wurtzite AlN in P63mc, Ru on Al's site, charge 0, spin 1/2, about C1 symmetry, nucleus: Al with 4 N at 1.84 to 1.89 Å, 3.21 Å from the atom with the most spin | DD-PBE0 on HSE06 geometries | ²⁷Al quadrupolar coupling constant -2.44 MHz | net spin within the atom's Voronoi cell 0.016 electrons